Computed values

At the r2SCAN meta-GGA level, Ca2TiPt4Ga3 (P-4m2, No. 115) shows a number of electrons in occupied 4p states per Ga atom of 2.5 and a centroid of the occupied Ga 4p PDOS (EF = 0) of -3.42 eV.
At the HSE06 hybrid DFT level, YNpO4(OH)2 (P-1, No. 2) shows a calculated electronic band gap of 3.14 eV.
At the r2SCAN+rVV10 level, C10H10F2S2 (P-1, No. 2) shows a mean Bader basin volume V_Bader of C of 9.3 Å^3, a mean Bader basin volume V_Bader of H of 6.3 Å^3, a mean Bader basin volume V_Bader of S of 25.9 Å^3 and a mean Bader basin volume V_Bader of F of 14.9 Å^3.
At the r2SCAN shifted to the HSE06 gap level, LiBH2 (Cm) shows a direct absorption onset at α = 1 μm⁻¹ of 5.17 eV, a calculated absorption onset relative to the band gap of 1.74 eV, a direct absorption onset at α = 10 μm⁻¹ of 5.68 eV, an absorption coefficient at 589 nm from direct transitions of 0.00 per μm and a photovoltaic efficiency limit of a 0.5 μm film from direct optical transitions of 0.0 %.
At the r2SCAN meta-GGA level, Ti6CuSb2 (P-62m, No. 189) shows a density of states at the Fermi level with spin-orbit coupling of 0.75 per eV per atom.
According to r2SCAN meta-GGA, Zr6FeAl2 (P-62m, No. 189) has a K0 of 102 GPa.
According to r2SCAN meta-GGA, Sc8P3Te3S (R-3m, No. 166) has a resistivity–mean free path product along the worst axis of 75.5 ×10⁻¹⁶ Ω m².
According to r2SCAN meta-GGA, La2Pd5Sn2 (P4/mmm, No. 123) has a mean Bader effective charge QB of La of 1.58 e, a mean Bader effective charge QB of Pd of -0.64 e and a mean Bader effective charge QB of Sn of 0.03 e.
According to r2SCAN+U, Tl2WF7 (Cc) has an energy above hull (E_hull) of 0.0 meV atom⁻¹ and a mass per unit volume of 7.18 g/cc.
At the r2SCAN meta-GGA level, YRhF6 (R-3, No. 148) shows a NN Rh–F separation of 1.98 Å and a NN Y–F separation of 2.18 Å.
According to r2SCAN meta-GGA, Zr4CrBi2 (I4/mcm, No. 140) has a heat of formation of -0.35 eV/atom.
At the r2SCAN meta-GGA level, Ca6GaAl2 (Immm) shows a volume per atom of 31.3 Å3/atom.
At the HSE06 hybrid DFT level, Sc3GeN2 (P63/mmc) shows a calculated electronic band gap of 0.00 eV.
According to r2SCAN+rVV10, KCuPaSe3 (Cmcm, No. 63) has a number of electrons in occupied 3p states per K atom of 6.0, a VBM-referenced center of mass of the occupied K 3p partial DOS of -14.72 eV, a number of electrons in occupied 3d states per Cu atom of 9.7, a VBM-referenced center of mass of the occupied Cu 3d partial DOS of -2.80 eV, a number of electrons in occupied 6d states per Pa atom of 2.5 and a number of electrons in occupied 5f states per Pa atom of 1.9.
According to r2SCAN meta-GGA, TaWMo (I4mm, No. 107) has a lightness (L*) of 78, a CIE a* of 2, a CIE b* of 0.00 and a CIELAB chroma C* of 2.
According to r2SCAN meta-GGA, Mg14ZnGa (Amm2, No. 38) has an ε2 at 3 eV excluding the intraband (Drude) term of 3.0 and an ε2 at 5 eV excluding the intraband (Drude) term of 0.58.
According to r2SCAN+U, FeAl2SnO6 (P1, No. 1) has a number of electrons in occupied 3d states per Fe atom of 6.2, a VBM-referenced center of mass of the occupied Fe 3d partial DOS of -3.35 eV, a number of electrons in occupied 3p states per Al atom of 0.7, a VBM-referenced center of mass of the occupied Al 3p partial DOS of -5.95 eV, a number of electrons in occupied 5s states per Sn atom of 0.6 and a VBM-referenced center of mass of the occupied Sn 5s partial DOS of -8.41 eV.
According to r2SCAN meta-GGA, Ti3VIr2 (Pmmm, No. 47) has a mean Bader effective charge QB of Ti of 1.27 e, a mean Bader effective charge QB of V of -0.38 e and a mean Bader effective charge QB of Ir of -1.72 e.
At the r2SCAN+rVV10 level, C12H34Cl2N4O2P2Pt (P-1, No. 2) shows a cohesion energy calculated with SO coupling of 4.06 eV/atom.
At the r2SCAN meta-GGA level, Ca2MgIr4Ge3 (P-4m2) shows a volume-normalized absorption cross section of a small nanosphere in water (400–700 nm) of 17 μm²/μm³ and a volume-normalized absorption cross section of a small nanosphere in water (700–1350 nm) of 5.0 μm²/μm³.
At the r2SCAN+rVV10 shifted to the HSE06 gap level, Rb2GeBr4 (I4/mmm, No. 139) shows a static index of refraction (electronic only) of 2.20, a clamped-ion dielectric permittivity ε(∞) of 4.86, a n(589 nm) of 2.26, a long-wavelength refractive-index anisotropy of 0.386, a refractive-index anisotropy at 589 nm of 0.376 and a direct absorption onset at α = 1 μm⁻¹ of 1.55 eV.
According to r2SCAN meta-GGA, La2YRh4Sn3 (P-4m2, No. 115) has a Drude plasma frequency of 3.07 eV, an rms electron group velocity at EF of 3.75 ×10⁵ m/s, an interconnect figure of merit ρλ of 20.4 ×10⁻¹⁶ Ω m², a minimum plasma frequency of 2.23 eV, an ωp,max of 3.42 eV and a ρ0λ along the best axis of 16.5 ×10⁻¹⁶ Ω m².
According to r2SCAN meta-GGA, CaAg2Sn (Pmmn, No. 59) has a bare conduction-electron plasma energy Ep of 3.11 eV, a minimum unscreened plasma energy over polarizations of 2.76 eV, a lowest bulk plasmon energy of 11.01 eV, a Q_LSP (−ε′/ε″) at 633 nm of 0.36, an absorptance averaged over the solar spectrum in the opaque limit of 40 % and a visible transmittance T_vis at a film thickness of 10 nm of 21 %.
According to r2SCAN meta-GGA, Mg2Pd3Ag (P-3m1, No. 164) has a resistivity–mean free path product along the worst axis of 16.1 ×10⁻¹⁶ Ω m².